With GGA-PBEsol, we obtain for TiHf2O6 (C222) a volume of 23 Å³/atom.
Calculations on ZrSn$_3$S$_8$ (R$\bar{3}$m) (-0.8% uniaxial strain along [0001]) with GGA-PBE yield a mean electron effective mass of 0.48 m_e.